pristine W(110), reaction Hf(NEtMe)4 → Hf(NEtMe)3* + NEtMe* (Hf(NEtMe)4 = tetrakis(ethylmethylamido)hafnium) at a full inhibitor layer of bis(dimethylamino)dimethylsilane (bound by SiMe2(NMe2)2 → SiC4H12N* + C2H6N*; 1.3 per nm²), 1.48 nm² cell | r2SCAN+rVV10 (remark: an unconfirmed saddle; the inhibitors move aside, over an unknown barrier) | Bader charge of the reacting Hf atom at the transition state 2.41 e | Bader charge of the reacting N atom at the transition state -1.19 e
amorphous HfO₂ surface bearing 6.7 OH groups per nm², reaction ethanedithiol → C2H5S2* + H* (by S-H scission; ethanedithiol = 1,2-ethanedithiol), 1.19 nm² cell | r2SCAN+rVV10 (remark: one patch of a glass that a learned potential made) | Bader charge of the reacting Hf atom at the transition state 2.70 e | Bader charge of the reacting O atom at the transition state -1.23 e | Bader charge of the reacting S atom at the transition state -0.49 e | Bader charge of the reacting H atom at the transition state 0.45 e
pristine Ru(0001), reaction HfCl4 → HfCl3* + Cl* at a full inhibitor layer of (dimethylamino)trimethylsilane (bound by SiMe3(NMe2) → SiC5H14N* + ½ H2; 1.9 per nm²), 1.57 nm² cell | r2SCAN+rVV10 (remark: the inhibitors move aside, over an unknown barrier) | Bader charge of the reacting Hf atom at the transition state 2.10 e | Bader charge of the reacting Cl atom at the transition state -0.60 e
α-cristobalite SiO2(101) with 4.9 single silanols per nm², reaction O-Hf(NEtMe)3* → O-Hf(NEtMe)(NMeCHMe)* + HNEtMe (hydrogen transfer between ligands; following O-H* + Hf(NEtMe)4 → O-Hf(NEtMe)3* + HNEtMe; the grafted Hf is bonded to one O and one OH of the surface), 1.63 nm² cell | r2SCAN+rVV10 | Bader charge of the reacting Hf atom at the transition state 2.50 e | Bader charge of the reacting C atom at the transition state -0.01 e | Bader charge of the reacting H atom at the transition state 0.32 e | Bader charge of the reacting N atom at the transition state -1.23 e